Simulation summary

Compound; System; Theory; Remark; Initial-state O 1s core-level binding energy shift relative to the O average in the defect-free film [eV]; Defect-induced initial-state shift in the O 1s binding energy of the same atom [eV]
amorphous InGaZnO4 of low density (5.24 g/cm³); "O atom (bonded to 2 Ga and 2 Zn; 3.38 Å from the defect) at interstitial H (charge -1; as a hydroxyl; nearest metals Ga at 2.5 Å, In at 2.8 Å, Zn at 3.1 Å, Ga at 3.2 Å and Zn at 5.4 Å)"; r2SCAN; "not checked against measurements; a learned potential made the glass; it may ionize in a larger cell; metals trap two of the electrons, and in HSE06 such forms are almost never as stable as charge +1; includes a lasting rearrangement of the glass; without the cell's charged background, about 0.2 eV higher per unit of positive charge; with the core hole its sign may differ"; 1.01; 0.53